Relaxed structures from a DFT study of an adatom of Cl on free-standing monolayer WS2 (2H) under 2% biaxial tension

They can include metastable forms and reference structures, such as a clean host or a free molecule. Learned potentials proposed many of the starting structures, and made any amorphous part.

A slab (ClS72W36, charge +2, net moment 1 μB), relaxed in r2SCAN+rVV10:
109
Lattice="19.4003 0 0 -9.7001 16.8011 0 0 0 19" pbc="T T F"
S 0.007 1.879 7.02
S 3.235 1.867 7.024
S 6.467 1.868 7.02
S 9.699 1.868 7.02
S 12.931 1.867 7.025
S 16.159 1.879 7.02
S -1.617 4.665 7.025
S 1.62 4.67 7.021
S 4.852 4.666 7.02
S 8.083 4.666 7.02
S 11.315 4.666 7.02
S 14.546 4.67 7.021
S -3.235 7.465 7.021
S 0.001 7.465 7.021
S 3.235 7.465 7.02
S 6.468 7.465 7.02
S 9.698 7.465 7.02
S 12.931 7.465 7.02
S -4.852 10.266 7.021
S -1.617 10.267 7.021
S 1.618 10.266 7.021
S 4.848 10.262 7.021
S 8.083 10.264 7.025
S 11.318 10.262 7.021
S -6.468 13.067 7.025
S -3.234 13.068 7.021
S 0 13.068 7.021
S 3.234 13.067 7.025
S 6.459 13.054 7.02
S 9.707 13.053 7.02
S -8.069 15.867 7.02
S -4.846 15.868 7.021
S -1.617 15.869 7.02
S 1.612 15.868 7.021
S 4.835 15.867 7.02
S 8.083 15.867 7.072
W 0.053 0.03 8.571
W 6.469 0.002 8.561
W 9.697 0.002 8.561
W 16.113 0.03 8.571
W -1.617 2.8 8.567
W 1.621 2.81 8.566
W 4.854 2.802 8.562
W 8.083 2.8 8.56
W 11.312 2.802 8.562
W 14.546 2.81 8.566
W 0.003 5.601 8.562
W 3.237 5.6 8.561
W 6.467 5.599 8.56
W 9.699 5.599 8.56
W 12.929 5.6 8.561
W 16.163 5.601 8.562
W -1.617 8.399 8.56
W 1.618 8.399 8.561
W 4.851 8.396 8.561
W 8.083 8.395 8.562
W 11.315 8.396 8.561
W 14.548 8.399 8.561
W -3.235 11.2 8.56
W 0.001 11.2 8.56
W 3.233 11.196 8.563
W 6.459 11.191 8.566
W 9.707 11.191 8.566
W 12.933 11.196 8.563
W 8.083 13.938 8.571
W -8.083 14 8.567
W -4.848 14.002 8.562
W -1.617 14.002 8.561
W 1.614 14.002 8.563
W 4.849 14 8.567
W -6.456 16.799 8.566
W 3.222 16.799 8.566
S 8.083 15.867 9.964
S 0.011 1.889 10.113
S 3.241 1.87 10.105
S 6.469 1.868 10.102
S 9.697 1.868 10.102
S 12.926 1.87 10.105
S 16.155 1.888 10.113
S -1.617 4.671 10.103
S 1.621 4.675 10.105
S 4.853 4.667 10.102
S 8.083 4.666 10.1
S 11.313 4.667 10.102
S 14.545 4.675 10.105
S -3.234 7.467 10.101
S 0 7.467 10.101
S 3.234 7.465 10.101
S 6.467 7.463 10.102
S 9.699 7.463 10.102
S 12.932 7.465 10.101
S -4.85 10.265 10.101
S -1.617 10.266 10.099
S 1.616 10.265 10.101
S 4.844 10.258 10.105
S 8.083 10.258 10.105
S 11.322 10.258 10.105
S 6.453 13.046 10.113
S 9.714 13.046 10.113
S -6.463 13.065 10.103
S -3.233 13.067 10.101
S -0.002 13.067 10.101
S 3.229 13.065 10.103
S -8.058 15.865 10.113
S -4.84 15.866 10.105
S -1.617 15.868 10.101
S 1.606 15.866 10.105
S 4.825 15.865 10.113
Cl 8.084 15.868 11.98

A slab (ClS72W36, charge +1), relaxed in r2SCAN+rVV10:
109
Lattice="19.4003 0 0 -9.7001 16.8011 0 0 0 19" pbc="T T F"
S 3.25 1.866 7.013
S 6.474 1.867 7.014
S 9.701 1.867 7.012
S 12.927 1.867 7.014
S 16.152 1.866 7.014
S -1.624 4.681 7.014
S 1.625 4.681 7.014
S 4.854 4.669 7.018
S 8.085 4.669 7.012
S 11.316 4.669 7.012
S 14.548 4.669 7.018
S -3.236 7.473 7.014
S 0.001 7.47 7.018
S 3.237 7.473 7.014
S 6.47 7.467 7.012
S 9.701 7.467 7.012
S 12.932 7.467 7.012
S -4.85 10.267 7.013
S -1.616 10.268 7.012
S 1.618 10.268 7.012
S 4.851 10.267 7.013
S 8.085 10.265 7.012
S 11.316 10.265 7.012
S -6.463 13.062 7.014
S -3.232 13.067 7.012
S 0.001 13.067 7.012
S 3.233 13.067 7.012
S 6.464 13.062 7.014
S 9.701 13.064 7.018
S -8.074 15.854 7.014
S -4.847 15.866 7.017
S -1.615 15.867 7.012
S 1.616 15.867 7.012
S 4.849 15.867 7.018
S 8.075 15.854 7.014
S 0 1.867 7.053
W 6.472 0 8.557
W 9.701 0 8.555
W 12.929 0 8.557
W 1.667 2.829 8.563
W 4.863 2.798 8.56
W 8.088 2.803 8.556
W 11.314 2.803 8.556
W 14.539 2.798 8.56
W 17.735 2.829 8.563
W -3.237 5.612 8.56
W 0.001 5.604 8.561
W 3.238 5.612 8.56
W 6.472 5.603 8.557
W 9.701 5.601 8.555
W 12.93 5.603 8.557
W -1.619 8.405 8.557
W 1.62 8.405 8.557
W 4.854 8.402 8.556
W 8.085 8.4 8.555
W 11.316 8.4 8.555
W 14.547 8.402 8.556
W -3.233 11.201 8.555
W 0.001 11.201 8.555
W 3.234 11.201 8.555
W 6.468 11.196 8.556
W 9.701 11.196 8.557
W 12.934 11.196 8.556
W -8.075 13.992 8.56
W -4.847 13.996 8.556
W -1.616 14.001 8.555
W 1.617 14.001 8.555
W 4.848 13.996 8.557
W 8.076 13.992 8.56
W 9.701 16.744 8.563
W -6.463 16.799 8.56
W 6.464 16.799 8.561
S 0.001 1.867 9.952
S 3.26 1.865 10.105
S 6.479 1.866 10.1
S 9.701 1.867 10.098
S 12.922 1.866 10.101
S 16.142 1.865 10.106
S -1.627 4.69 10.106
S 1.628 4.69 10.105
S 4.859 4.671 10.1
S 8.087 4.669 10.099
S 11.314 4.669 10.099
S 14.543 4.672 10.1
S -3.238 7.478 10.101
S 0.001 7.475 10.099
S 3.239 7.478 10.1
S 6.47 7.469 10.099
S 9.701 7.467 10.098
S 12.931 7.469 10.099
S -4.85 10.267 10.098
S -1.616 10.27 10.099
S 1.617 10.27 10.099
S 4.851 10.267 10.098
S 8.084 10.264 10.099
S 11.317 10.264 10.099
S -6.459 13.058 10.1
S -3.23 13.066 10.098
S 0 13.068 10.097
S 3.231 13.066 10.099
S 6.46 13.058 10.1
S 9.701 13.058 10.1
S -8.068 15.847 10.105
S 8.069 15.847 10.105
S -4.843 15.864 10.099
S -1.614 15.866 10.098
S 1.615 15.866 10.099
S 4.844 15.864 10.099
Cl 0.003 1.866 11.988

A slab (ClS72W36, charge +1, net moment 2 μB), relaxed in r2SCAN+rVV10:
109
Lattice="19.4003 0 0 -9.7001 16.8011 0 0 0 19" pbc="T T F"
S -0.001 1.867 6.77
S 3.239 1.866 6.774
S 6.468 1.866 6.782
S 9.7 1.867 6.785
S 12.932 1.866 6.782
S 16.162 1.866 6.775
S -1.619 4.672 6.775
S 1.618 4.672 6.774
S 4.85 4.667 6.782
S 8.084 4.667 6.784
S 11.317 4.667 6.784
S 14.55 4.667 6.783
S -3.234 7.468 6.782
S 0 7.467 6.782
S 3.234 7.468 6.782
S 6.467 7.467 6.784
S 9.7 7.467 6.785
S 12.933 7.467 6.784
S -4.85 10.267 6.785
S -1.617 10.267 6.785
S 1.617 10.267 6.785
S 4.85 10.267 6.785
S 8.083 10.267 6.784
S 11.317 10.267 6.784
S -6.466 13.066 6.782
S -3.233 13.067 6.785
S 0 13.067 6.786
S 3.233 13.067 6.785
S 6.466 13.066 6.782
S 9.7 13.067 6.782
S -8.08 15.863 6.774
S -4.85 15.867 6.782
S -1.617 15.868 6.785
S 1.617 15.868 6.785
S 4.849 15.867 6.783
S 8.08 15.863 6.775
W 3.231 0.001 8.319
W 6.466 0 8.323
W 9.7 0 8.325
W 12.934 0 8.323
W 16.169 0.001 8.319
W 1.626 2.805 8.311
W 4.851 2.799 8.32
W 8.083 2.8 8.324
W 11.317 2.8 8.324
W 14.549 2.799 8.321
W 17.774 2.805 8.312
W -3.233 5.601 8.321
W 0 5.598 8.319
W 3.233 5.601 8.321
W 6.467 5.6 8.323
W 9.7 5.6 8.324
W 12.933 5.6 8.323
W -4.85 8.4 8.324
W -1.617 8.4 8.323
W 1.617 8.399 8.323
W 4.85 8.4 8.324
W 8.083 8.4 8.324
W 11.317 8.4 8.324
W -6.467 11.201 8.324
W -3.234 11.2 8.325
W 0 11.2 8.325
W 3.234 11.2 8.325
W 6.467 11.201 8.324
W 9.7 11.2 8.323
W -8.082 14 8.321
W -4.851 14.001 8.323
W -1.617 14.001 8.325
W 1.617 14.001 8.325
W 4.851 14.001 8.323
W 8.082 14.001 8.321
W 9.7 16.79 8.311
S 0.001 1.866 9.805
S 3.233 1.867 9.861
S 6.465 1.867 9.863
S 9.7 1.867 9.863
S 12.934 1.867 9.864
S 16.167 1.867 9.861
S -1.617 4.666 9.861
S 1.617 4.666 9.861
S 4.848 4.666 9.861
S 8.083 4.667 9.863
S 11.317 4.667 9.863
S 14.552 4.666 9.862
S -3.233 7.466 9.863
S 0 7.463 9.862
S 3.233 7.466 9.863
S 6.466 7.466 9.863
S 9.7 7.467 9.864
S 12.934 7.466 9.863
S -4.851 10.267 9.863
S -1.617 10.266 9.864
S 1.617 10.266 9.864
S 4.85 10.267 9.863
S 8.084 10.268 9.863
S 11.316 10.268 9.863
S -6.468 13.068 9.863
S -3.235 13.068 9.864
S 0 13.067 9.864
S 3.235 13.068 9.864
S 6.467 13.068 9.863
S 9.7 13.069 9.862
S -8.084 15.867 9.861
S -4.854 15.87 9.861
S -1.618 15.868 9.864
S 1.618 15.868 9.864
S 4.853 15.869 9.862
S 8.084 15.868 9.861
Cl 0.073 1.853 12.23

A slab (ClS72W36, net moment 1 μB), relaxed in r2SCAN+rVV10:
109
Lattice="19.4003 0 0 -9.7001 16.8011 0 0 0 19" pbc="T T F"
S 0.002 1.867 6.747
S 3.239 1.865 6.753
S 6.47 1.866 6.756
S 9.702 1.866 6.756
S 12.934 1.866 6.756
S 16.165 1.866 6.753
S -1.616 4.671 6.753
S 1.619 4.671 6.753
S 4.851 4.667 6.757
S 8.085 4.667 6.756
S 11.318 4.667 6.756
S 14.552 4.667 6.757
S -3.232 7.469 6.756
S 0.002 7.468 6.757
S 3.235 7.469 6.756
S 6.468 7.467 6.756
S 9.702 7.467 6.756
S 12.935 7.467 6.756
S -4.848 10.267 6.756
S -1.615 10.268 6.757
S 1.618 10.268 6.756
S 4.851 10.267 6.756
S 8.085 10.267 6.756
S 11.318 10.267 6.756
S -6.464 13.066 6.756
S -3.231 13.067 6.757
S 0.002 13.067 6.757
S 3.234 13.067 6.756
S 6.467 13.066 6.756
S 9.702 13.067 6.757
S -8.079 15.865 6.754
S -4.848 15.867 6.757
S -1.615 15.867 6.756
S 1.618 15.867 6.756
S 4.851 15.867 6.757
S 8.082 15.865 6.753
W 3.235 0 8.298
W 6.469 0 8.298
W 9.702 0 8.298
W 12.934 0 8.298
W 16.169 0 8.298
W 1.626 2.805 8.294
W 4.853 2.798 8.298
W 8.085 2.8 8.298
W 11.318 2.8 8.298
W 14.55 2.798 8.297
W 17.778 2.805 8.294
W -3.231 5.602 8.297
W 0.002 5.6 8.298
W 3.234 5.602 8.298
W 6.468 5.6 8.298
W 9.702 5.6 8.298
W 12.935 5.6 8.298
W -4.849 8.401 8.298
W -1.615 8.401 8.298
W 1.618 8.401 8.298
W 4.852 8.401 8.298
W 8.085 8.4 8.298
W 11.318 8.4 8.298
W -6.465 11.2 8.298
W -3.232 11.201 8.298
W 0.002 11.201 8.298
W 3.235 11.201 8.298
W 6.468 11.2 8.298
W 9.702 11.2 8.298
W -8.079 14 8.298
W -4.848 14 8.298
W -1.615 14.001 8.298
W 1.618 14.001 8.298
W 4.851 14 8.298
W 8.083 14.001 8.298
W 9.702 16.792 8.294
S 0.002 1.868 9.785
S 3.237 1.867 9.841
S 6.469 1.866 9.84
S 9.702 1.867 9.84
S 12.934 1.866 9.84
S 16.166 1.866 9.84
S -1.616 4.669 9.84
S 1.619 4.669 9.84
S 4.851 4.667 9.839
S 8.085 4.667 9.84
S 11.318 4.667 9.84
S 14.552 4.667 9.839
S -3.232 7.468 9.84
S 0.002 7.467 9.84
S 3.235 7.468 9.84
S 6.468 7.467 9.84
S 9.701 7.467 9.839
S 12.935 7.467 9.84
S -4.849 10.267 9.84
S -1.615 10.268 9.84
S 1.618 10.268 9.84
S 4.851 10.267 9.84
S 8.085 10.267 9.84
S 11.318 10.267 9.84
S -6.464 13.066 9.84
S -3.231 13.067 9.841
S 0.002 13.067 9.84
S 3.235 13.067 9.84
S 6.467 13.066 9.84
S 9.702 13.068 9.839
S -8.08 15.865 9.84
S -4.848 15.867 9.84
S -1.615 15.867 9.84
S 1.618 15.867 9.84
S 4.851 15.867 9.84
S 8.083 15.865 9.84
Cl -0.003 1.92 12.253

A slab (ClS72W36, charge +1), relaxed in HSE06:
109
Lattice="19.3326 0 0 -9.6663 16.7425 0 0 0 19" pbc="T T F"
S 3.238 1.861 7.028
S 6.451 1.86 7.024
S 9.667 1.86 7.021
S 12.882 1.86 7.024
S 16.095 1.861 7.028
S -1.619 4.663 7.027
S 1.62 4.663 7.028
S 4.837 4.652 7.029
S 8.057 4.652 7.021
S 11.276 4.652 7.021
S 14.496 4.652 7.028
S -3.225 7.447 7.024
S 0 7.442 7.029
S 3.226 7.446 7.024
S 6.446 7.441 7.021
S 9.666 7.441 7.021
S 12.886 7.442 7.021
S -4.833 10.231 7.022
S -1.611 10.232 7.021
S 1.611 10.232 7.022
S 4.833 10.231 7.022
S 8.056 10.23 7.021
S 11.277 10.23 7.022
S -6.441 13.016 7.024
S -3.221 13.021 7.022
S 0.001 13.022 7.021
S 3.222 13.021 7.022
S 6.441 13.016 7.024
S 9.667 13.018 7.029
S -8.048 15.798 7.028
S -4.832 15.812 7.029
S -1.61 15.812 7.022
S 1.611 15.812 7.022
S 4.833 15.812 7.029
S 8.049 15.799 7.028
S 0 1.86 7.083
W 3.225 -0.002 8.569
W 6.45 0 8.562
W 9.667 -0.001 8.56
W 12.884 0 8.562
W 16.109 -0.001 8.569
W 1.664 2.82 8.577
W 4.847 2.788 8.567
W 8.059 2.792 8.56
W 11.274 2.792 8.56
W 14.486 2.788 8.566
W 17.669 2.821 8.576
W -3.227 5.593 8.566
W 0 5.583 8.568
W 3.227 5.593 8.567
W 6.449 5.583 8.562
W 9.666 5.582 8.559
W 12.884 5.584 8.561
W -1.614 8.375 8.562
W 1.614 8.375 8.562
W 4.837 8.373 8.56
W 8.056 8.371 8.559
W 11.277 8.371 8.559
W 14.496 8.373 8.56
W -3.221 11.162 8.56
W 0 11.162 8.559
W 3.222 11.162 8.56
W 6.444 11.157 8.561
W 9.666 11.156 8.562
W 12.889 11.157 8.561
W -8.046 13.941 8.567
W -4.831 13.947 8.562
W 4.831 13.947 8.562
W 8.047 13.942 8.567
W -1.61 13.952 8.559
W 1.611 13.952 8.559
W 9.666 16.682 8.577
S 0 1.86 9.972
S 3.254 1.857 10.111
S 6.458 1.858 10.102
S 9.667 1.86 10.098
S 12.875 1.859 10.101
S 16.08 1.858 10.111
S -1.624 4.679 10.11
S 1.625 4.679 10.111
S 4.844 4.656 10.102
S 8.059 4.652 10.099
S 11.274 4.652 10.099
S 14.489 4.656 10.101
S 0 7.449 10.1
S 6.448 7.443 10.099
S 9.666 7.441 10.097
S 12.885 7.443 10.099
S -3.227 7.453 10.101
S 3.228 7.453 10.102
S -4.832 10.231 10.098
S -1.611 10.235 10.099
S 1.611 10.235 10.099
S 4.833 10.232 10.098
S 8.055 10.227 10.099
S 11.278 10.227 10.099
S -6.436 13.01 10.102
S -3.219 13.02 10.099
S 0.001 13.022 10.097
S 3.219 13.02 10.099
S 6.436 13.011 10.102
S 9.667 13.01 10.102
S -8.037 15.786 10.111
S -4.825 15.808 10.1
S -1.608 15.81 10.099
S 1.609 15.811 10.099
S 4.826 15.808 10.1
S 8.038 15.787 10.111
Cl -0.001 1.861 11.979

A slab (ClS72W36, net moment 1 μB), relaxed in HSE06:
109
Lattice="19.3326 0 0 -9.6663 16.7425 0 0 0 19" pbc="T T F"
S 0 1.86 6.739
S 3.224 1.86 6.737
S 6.445 1.86 6.737
S 9.666 1.86 6.736
S 12.888 1.86 6.736
S 16.109 1.86 6.737
S -1.611 4.653 6.737
S 1.612 4.653 6.737
S 4.833 4.651 6.737
S 8.055 4.651 6.736
S 11.277 4.651 6.736
S 14.5 4.651 6.737
S -3.222 7.443 6.737
S 0 7.442 6.738
S 3.222 7.442 6.737
S 6.444 7.441 6.736
S 9.666 7.441 6.736
S 12.888 7.441 6.736
S -4.833 10.232 6.736
S -1.611 10.232 6.737
S 1.611 10.232 6.737
S 4.833 10.232 6.736
S 8.055 10.232 6.736
S 11.277 10.232 6.736
S -6.443 13.021 6.737
S -3.222 13.022 6.737
S 0 13.022 6.737
S 3.222 13.022 6.736
S 6.443 13.022 6.737
S 9.667 13.023 6.738
S -8.054 15.811 6.737
S -4.833 15.813 6.738
S -1.611 15.812 6.737
S 1.611 15.812 6.736
S 4.833 15.813 6.738
S 8.054 15.811 6.737
W 3.223 0 8.276
W 6.445 0 8.274
W 9.667 0 8.274
W 12.888 0 8.274
W 16.11 0 8.275
W 1.619 2.795 8.276
W 4.835 2.789 8.274
W 8.056 2.791 8.273
W 11.277 2.791 8.273
W 14.498 2.789 8.274
W 17.714 2.796 8.276
W -3.222 5.583 8.274
W 0 5.581 8.275
W 3.222 5.583 8.274
W 6.445 5.581 8.273
W 9.666 5.581 8.273
W 12.888 5.581 8.273
W -4.834 8.372 8.273
W -1.611 8.372 8.274
W 1.611 8.372 8.274
W 4.834 8.372 8.273
W 8.055 8.371 8.273
W 11.277 8.371 8.273
W -6.444 11.161 8.273
W -3.222 11.162 8.274
W 0 11.162 8.274
W 3.222 11.162 8.274
W 6.444 11.161 8.273
W 9.666 11.162 8.273
W -8.053 13.951 8.274
W -4.832 13.952 8.274
W -1.611 13.952 8.274
W 1.611 13.952 8.274
W 4.833 13.952 8.274
W 8.053 13.951 8.274
W 9.666 16.733 8.277
S 0 1.861 9.775
S 3.228 1.86 9.814
S 6.446 1.86 9.811
S 9.667 1.861 9.81
S 12.887 1.86 9.811
S 16.105 1.86 9.813
S -1.613 4.657 9.814
S 1.613 4.657 9.814
S 4.834 4.651 9.811
S 8.056 4.651 9.81
S 11.277 4.651 9.81
S 14.499 4.651 9.811
S -3.223 7.443 9.811
S 0 7.443 9.811
S 3.223 7.443 9.811
S 6.445 7.441 9.81
S 9.666 7.441 9.81
S 12.888 7.441 9.81
S -4.833 10.232 9.811
S -1.611 10.232 9.811
S 1.611 10.232 9.811
S 4.833 10.232 9.811
S 8.055 10.231 9.81
S 11.277 10.231 9.81
S -6.443 13.02 9.811
S -3.221 13.022 9.811
S 0 13.022 9.811
S 3.222 13.022 9.811
S 6.443 13.021 9.811
S 9.666 13.021 9.811
S -8.051 15.808 9.814
S -4.832 15.812 9.812
S -1.61 15.812 9.811
S 1.611 15.812 9.811
S 4.832 15.812 9.811
S 8.051 15.808 9.814
Cl -0.003 1.884 12.264

A slab (ClS72W36, charge -1), relaxed in r2SCAN+rVV10:
109
Lattice="19.4003 0 0 -9.7001 16.8011 0 0 0 19" pbc="T T F"
S -0.009 1.861 6.742
S 3.23 1.863 6.741
S 6.466 1.864 6.742
S 9.702 1.864 6.744
S 12.938 1.863 6.744
S 16.176 1.862 6.745
S 1.611 4.666 6.743
S 4.848 4.666 6.741
S 8.084 4.665 6.742
S 11.32 4.665 6.744
S 14.556 4.666 6.745
S -3.231 7.464 6.749
S -0.003 7.464 6.748
S 3.23 7.467 6.743
S 6.466 7.468 6.742
S 9.702 7.467 6.743
S 12.937 7.467 6.745
S -4.849 10.267 6.746
S -1.616 10.266 6.747
S 1.616 10.268 6.746
S 4.848 10.269 6.743
S 8.084 10.269 6.741
S 11.319 10.269 6.743
S -6.467 13.07 6.746
S -3.233 13.067 6.746
S 0.001 13.068 6.746
S 3.235 13.071 6.746
S 6.465 13.072 6.742
S 9.703 13.072 6.742
S -8.09 15.871 6.75
S -4.853 15.867 6.746
S -1.616 15.866 6.745
S 1.621 15.867 6.747
S 8.083 15.878 6.742
S -1.617 4.659 6.752
S 4.857 15.872 6.751
W 3.229 0.001 8.288
W 6.466 -0.001 8.285
W 9.702 -0.001 8.286
W 12.938 0 8.289
W 16.177 0.005 8.299
W 19.391 0.005 8.297
W 1.607 2.794 8.277
W 4.848 2.798 8.281
W 8.084 2.798 8.284
W 11.32 2.798 8.284
W 14.56 2.795 8.279
W 17.785 2.789 8.3
W -3.232 5.596 8.291
W -0.002 5.596 8.29
W 3.231 5.599 8.282
W 6.466 5.599 8.282
W 9.701 5.599 8.283
W 12.936 5.599 8.285
W -4.848 8.4 8.288
W -1.616 8.4 8.29
W 1.615 8.4 8.286
W 4.849 8.401 8.283
W 8.084 8.402 8.282
W 11.319 8.401 8.285
W -6.466 11.202 8.286
W -3.233 11.201 8.288
W 0 11.201 8.288
W 3.233 11.202 8.286
W 6.467 11.203 8.281
W 9.701 11.203 8.282
W -8.085 14.004 8.288
W -4.85 14.001 8.287
W -1.616 14 8.287
W 1.618 14.001 8.288
W 4.853 14.004 8.288
W 8.084 14.012 8.276
S -0.005 1.862 9.849
S 3.226 1.869 9.825
S 6.464 1.867 9.825
S 9.702 1.866 9.826
S 12.942 1.868 9.827
S 16.174 1.862 9.849
S -1.616 4.66 9.837
S 1.615 4.659 9.826
S 4.848 4.665 9.822
S 8.083 4.666 9.824
S 11.319 4.665 9.825
S 14.553 4.659 9.828
S -3.233 7.465 9.831
S 0 7.464 9.83
S 3.233 7.465 9.825
S 6.466 7.467 9.823
S 9.7 7.467 9.824
S 12.934 7.465 9.828
S -4.85 10.268 9.828
S -1.616 10.268 9.83
S 1.618 10.267 9.828
S 4.852 10.269 9.825
S 8.084 10.27 9.822
S 11.315 10.269 9.826
S -6.468 13.069 9.828
S -3.233 13.068 9.829
S 0.001 13.068 9.829
S 3.236 13.069 9.829
S 6.473 13.073 9.825
S 9.695 13.073 9.825
S -8.089 15.871 9.835
S -4.852 15.869 9.828
S -1.617 15.868 9.827
S 1.62 15.868 9.829
S 4.856 15.87 9.835
S 8.084 15.874 9.847
Cl 17.796 0.928 12.259

A slab (ClS72W36, charge -1), relaxed in r2SCAN+rVV10:
109
Lattice="19.4003 0 0 -9.7001 16.8011 0 0 0 19" pbc="T T F"
S 0.001 1.863 6.673
S 3.228 1.863 6.685
S 6.465 1.865 6.684
S 9.701 1.865 6.685
S 12.937 1.865 6.684
S 16.174 1.864 6.685
S -1.615 4.663 6.684
S 1.615 4.663 6.685
S 4.848 4.666 6.684
S 8.082 4.666 6.685
S 11.318 4.666 6.685
S 14.553 4.666 6.684
S -3.232 7.467 6.685
S 0 7.467 6.685
S 3.232 7.466 6.686
S 6.465 7.468 6.685
S 9.7 7.468 6.685
S 12.935 7.468 6.685
S -4.85 10.269 6.685
S -1.616 10.268 6.686
S 1.617 10.268 6.686
S 4.85 10.269 6.686
S 8.083 10.27 6.685
S 11.317 10.27 6.685
S -6.469 13.07 6.685
S -3.234 13.068 6.685
S 0.001 13.067 6.686
S 3.235 13.068 6.685
S 6.47 13.07 6.685
S 9.701 13.074 6.686
S -8.085 15.869 6.673
S -4.854 15.868 6.685
S -1.617 15.867 6.686
S 1.619 15.867 6.685
S 4.855 15.868 6.684
S 8.087 15.869 6.673
W 0.001 0 8.223
W 6.464 -0.001 8.226
W 12.938 -0.001 8.225
W -1.604 2.794 8.224
W 1.606 2.793 8.224
W 4.847 2.798 8.224
W 8.082 2.798 8.225
W 11.319 2.798 8.225
W 14.554 2.798 8.223
W -3.231 5.598 8.225
W 0 5.598 8.225
W 3.232 5.598 8.226
W 6.465 5.599 8.225
W 9.7 5.6 8.225
W 12.936 5.6 8.225
W -4.849 8.401 8.226
W -1.616 8.4 8.227
W 1.616 8.4 8.227
W 4.849 8.401 8.227
W 8.083 8.402 8.226
W 11.317 8.403 8.225
W -6.468 11.203 8.226
W -3.233 11.202 8.227
W 0 11.201 8.227
W 3.234 11.202 8.227
W 6.468 11.203 8.226
W 9.7 11.204 8.224
W -8.083 14.014 8.224
W -4.852 14.001 8.225
W -1.617 14 8.227
W 1.618 14 8.227
W 4.853 14.002 8.226
W 8.084 14.014 8.225
W -6.478 16.794 8.224
W 0.001 16.799 8.226
W 6.479 16.795 8.223
S 0.001 1.849 9.78
S 3.225 1.861 9.768
S 6.463 1.865 9.767
S 9.701 1.866 9.766
S 12.939 1.866 9.766
S 16.176 1.862 9.767
S -1.613 4.661 9.767
S 1.613 4.66 9.768
S 4.847 4.663 9.767
S 8.083 4.666 9.766
S 11.318 4.666 9.766
S 14.554 4.664 9.766
S -3.232 7.465 9.767
S 0 7.465 9.768
S 3.232 7.465 9.768
S 6.466 7.467 9.767
S 9.7 7.468 9.766
S 12.934 7.467 9.767
S -4.851 10.269 9.768
S -1.617 10.267 9.768
S 1.617 10.267 9.768
S 4.851 10.269 9.768
S 8.085 10.271 9.767
S 11.316 10.271 9.767
S -6.47 13.074 9.768
S -3.235 13.069 9.768
S 0.001 13.068 9.768
S 3.236 13.069 9.768
S 6.471 13.074 9.768
S 9.701 13.077 9.768
S -8.098 15.876 9.779
S -4.857 15.867 9.768
S -1.618 15.867 9.768
S 1.62 15.868 9.768
S 4.859 15.868 9.767
S 8.099 15.877 9.779
Cl 9.706 16.782 12.327

A slab (ClS72W36, charge -1), relaxed in HSE06:
109
Lattice="19.3326 0 0 -9.6663 16.7425 0 0 0 19" pbc="T T F"
S -0.01 1.854 6.731
S 3.219 1.856 6.73
S 6.443 1.858 6.731
S 9.668 1.858 6.731
S 12.892 1.856 6.731
S 16.12 1.855 6.732
S -1.611 4.643 6.739
S 1.606 4.65 6.73
S 4.831 4.65 6.729
S 8.056 4.649 6.73
S 11.28 4.649 6.73
S 14.505 4.65 6.731
S -3.22 7.438 6.736
S -0.002 7.439 6.735
S 3.22 7.442 6.732
S 6.443 7.442 6.73
S 9.668 7.442 6.73
S 12.891 7.441 6.732
S -4.832 10.232 6.735
S -1.611 10.231 6.736
S 1.61 10.232 6.735
S 4.832 10.234 6.732
S 8.055 10.234 6.73
S 11.279 10.234 6.732
S -6.445 13.025 6.735
S -3.222 13.022 6.736
S 0.001 13.022 6.736
S 3.223 13.025 6.736
S 6.442 13.027 6.731
S 9.668 13.027 6.731
S -8.062 15.816 6.739
S -4.836 15.812 6.735
S -1.611 15.811 6.734
S 1.614 15.811 6.735
S 4.84 15.816 6.739
S 8.055 15.823 6.732
W 3.218 0 8.271
W 6.443 -0.001 8.269
W 9.668 -0.001 8.27
W 12.892 0 8.271
W 16.119 0.005 8.282
W 19.324 0.005 8.282
W 1.601 2.785 8.26
W 4.831 2.789 8.265
W 8.055 2.789 8.267
W 11.28 2.789 8.266
W 14.509 2.785 8.261
W 17.722 2.78 8.282
W -3.22 5.577 8.272
W -0.001 5.577 8.272
W 3.22 5.579 8.265
W 6.444 5.58 8.265
W 9.667 5.58 8.265
W 12.891 5.579 8.266
W -4.832 8.37 8.27
W -1.611 8.37 8.272
W 1.61 8.37 8.27
W 4.832 8.372 8.267
W 8.055 8.372 8.266
W 11.279 8.372 8.267
W -6.444 11.163 8.27
W -3.222 11.162 8.272
W 0 11.162 8.272
W 3.222 11.163 8.27
W 6.445 11.164 8.266
W 9.666 11.164 8.266
W -8.057 13.955 8.272
W -4.834 13.952 8.272
W -1.611 13.952 8.272
W 1.612 13.952 8.272
W 4.835 13.955 8.272
W 8.055 13.963 8.261
S -0.005 1.857 9.826
S 3.214 1.862 9.803
S 6.442 1.861 9.803
S 9.669 1.861 9.804
S 12.897 1.862 9.804
S 16.116 1.857 9.826
S -1.611 4.645 9.813
S 1.609 4.642 9.803
S 4.831 4.649 9.801
S 11.279 4.649 9.802
S 14.502 4.643 9.804
S 8.055 4.65 9.801
S -3.222 7.438 9.808
S 0 7.438 9.808
S 3.222 7.438 9.804
S 6.444 7.441 9.802
S 9.666 7.441 9.802
S 12.889 7.439 9.804
S -4.834 10.231 9.807
S -1.611 10.231 9.808
S 1.612 10.231 9.807
S 4.835 10.233 9.804
S 8.055 10.234 9.802
S 11.276 10.233 9.804
S -6.446 13.023 9.808
S -3.223 13.022 9.808
S 0.001 13.022 9.808
S 3.225 13.023 9.808
S 6.45 13.028 9.804
S 9.661 13.028 9.804
S -8.06 15.815 9.813
S -4.836 15.814 9.807
S -1.611 15.813 9.806
S 1.614 15.814 9.808
S 4.838 15.815 9.813
S 8.055 15.819 9.826
Cl 17.721 0.929 12.271
